Simulation summary

When NaCrSe2 (R-3m) is measured, the ordered moment is 2.3 μB (for Cr, neutron diffraction). Within HSE06, NaCrSe$_{2}$ [P$\bar{3}$m1] is found to have a largest spin moment on one atom of 3.116 μB.

Cu3BiTe4 [P-43m] was studied in HSE06, where its density of states within about 0.2 eV of the Fermi level equals 0.334 states/eV per atom.